Simulation summary

Within DFT (PBEsol), VAg2 (space group P6/mmm) (remark: not the ground state; doubtful) is found to have a Debye temperature from elastic constants of 315.1 K.